Simulation summary

When triclinic La4Zr3O12 in P-1 is calculated with r²SCAN, the strongest infrared line is 284 cm-1, the strongest infrared line's intensity is 2981 km/mol, the total infrared intensity is 21353 km/mol and the highest polar longitudinal frequency is 678 cm-1.
When tetragonal K2NbCl6 in P4/mnc is calculated with PBEsol+U, the strongest infrared line is 316 cm-1, the strongest infrared line's intensity is 671 km/mol, the total infrared intensity is 1503 km/mol and the highest polar longitudinal frequency is 356 cm-1.
When tetragonal perovskite PbVO3 is calculated with r²SCAN+U and HSE06, the strongest infrared line is 372 cm-1, the strongest infrared line's intensity is 2264 km/mol, the total infrared intensity is 5075 km/mol and the highest polar longitudinal frequency is 979 cm-1.
When hexagonal La3AuSiS7 in P6_3 is calculated with r²SCAN, the strongest infrared line is 489 cm-1, the strongest infrared line's intensity is 1062 km/mol, the total infrared intensity is 5521 km/mol and the highest polar longitudinal frequency is 554 cm-1.
When orthorhombic Sb3AsS6 in Pmc2_1 is calculated with r²SCAN+rVV10 and r²SCAN, the strongest infrared line is 100 cm-1, the strongest infrared line's intensity is 3057 km/mol, the total infrared intensity is 7768 km/mol and the highest polar longitudinal frequency is 371 cm-1.
When tetragonal Ba2OSe in P4/nmm is calculated with r²SCAN+rVV10 and r²SCAN, the strongest infrared line is 252 cm-1, the strongest infrared line's intensity is 1045 km/mol, the total infrared intensity is 2109 km/mol and the highest polar longitudinal frequency is 457 cm-1.
When rhombohedral BaSr(SeO3)2 in R-3 is calculated with r²SCAN, the strongest infrared line is 706 cm-1, the strongest infrared line's intensity is 3003 km/mol, the total infrared intensity is 4715 km/mol and the highest polar longitudinal frequency is 809 cm-1.
When VO(SeO3)·H2O in P-1 is calculated with r²SCAN+U+rVV10 and HSE06, the strongest infrared line is 3474 cm-1, the strongest infrared line's intensity is 1467 km/mol, the total infrared intensity is 7089 km/mol and the highest polar longitudinal frequency is 3692 cm-1.
We ran r²SCAN on monoclinic Pb3(SeO3)2I2 in C2/c and found that its strongest infrared line is 604 cm-1, its strongest infrared line's intensity is 1311 km/mol, its total infrared intensity is 7315 km/mol and its highest polar longitudinal frequency is 825 cm-1.
We ran r²SCAN on tetragonal Al4C2SeS in I-4 and found that its strongest infrared line is 715 cm-1, its strongest infrared line's intensity is 2506 km/mol, its total infrared intensity is 7557 km/mol and its highest polar longitudinal frequency is 838 cm-1.
We ran r²SCAN on tetragonal CdBeO2 in I-42d and found that its strongest infrared line is 700 cm-1, its strongest infrared line's intensity is 1420 km/mol, its total infrared intensity is 2939 km/mol and its highest polar longitudinal frequency is 857 cm-1.
We ran r²SCAN on monoclinic Na2Si2O5 in P2_1/c and found that its strongest infrared line is 965 cm-1, its strongest infrared line's intensity is 1036 km/mol, its total infrared intensity is 4969 km/mol and its highest polar longitudinal frequency is 1172 cm-1.
We ran r²SCAN on Er2ZnS4 in Pnma and found that its strongest infrared line is 203 cm-1, its strongest infrared line's intensity is 646 km/mol, its total infrared intensity is 3019 km/mol and its highest polar longitudinal frequency is 370 cm-1.
When cubic Mg6SiO8 in Fm-3m is calculated with r²SCAN, the strongest infrared line is 432 cm-1, the strongest infrared line's intensity is 4980 km/mol, the total infrared intensity is 9269 km/mol and the highest polar longitudinal frequency is 806 cm-1.
We ran r²SCAN+rVV10 and r²SCAN on triclinic CaAs2S4 in P1 and found that its strongest infrared line is 272 cm-1, its strongest infrared line's intensity is 777 km/mol, its total infrared intensity is 2869 km/mol and its highest polar longitudinal frequency is 431 cm-1.
We ran r²SCAN on monoclinic Na5TaO5 in C2/c and found that its strongest infrared line is 603 cm-1, its strongest infrared line's intensity is 875 km/mol, its total infrared intensity is 4838 km/mol and its highest polar longitudinal frequency is 764 cm-1.
When monoclinic YScO2(O2) in Cm is calculated with r²SCAN, the strongest infrared line is 293 cm-1, the strongest infrared line's intensity is 747 km/mol, the total infrared intensity is 4108 km/mol and the highest polar longitudinal frequency is 923 cm-1.
When orthorhombic Li2Si2O5 in Pbcn is calculated with r²SCAN, the strongest infrared line is 937 cm-1, the strongest infrared line's intensity is 965 km/mol, the total infrared intensity is 5934 km/mol and the highest polar longitudinal frequency is 1272 cm-1.
We ran r²SCAN on Nd3Si2O8Cl in C2/c and found that its strongest infrared line is 918 cm-1, its strongest infrared line's intensity is 1381 km/mol, its total infrared intensity is 9454 km/mol and its highest polar longitudinal frequency is 1040 cm-1.
When Magnéli phase Ti7O13 is calculated with r²SCAN+U and HSE06, the strongest infrared line is 253 cm-1, the strongest infrared line's intensity is 2725 km/mol, the total infrared intensity is 37012 km/mol and the highest polar longitudinal frequency is 847 cm-1.
We ran r²SCAN on rhombohedral Li6TeO6 in R-3 and found that its strongest infrared line is 479 cm-1, its strongest infrared line's intensity is 1751 km/mol, its total infrared intensity is 7043 km/mol and its highest polar longitudinal frequency is 768 cm-1.
We ran r²SCAN+rVV10 and r²SCAN on rhombohedral HfS2 in R-3m and found that its strongest infrared line is 156 cm-1, its strongest infrared line's intensity is 1757 km/mol, its total infrared intensity is 1834 km/mol and its highest polar longitudinal frequency is 328 cm-1.
When Sr2WN3 in P-1 is calculated with r²SCAN, the strongest infrared line is 774 cm-1, the strongest infrared line's intensity is 1718 km/mol, the total infrared intensity is 4358 km/mol and the highest polar longitudinal frequency is 912 cm-1.
We ran r²SCAN on triclinic Bi4Nb2O11 in P-1 and found that its strongest infrared line is 131 cm-1, its strongest infrared line's intensity is 3074 km/mol, its total infrared intensity is 29361 km/mol and its highest polar longitudinal frequency is 847 cm-1.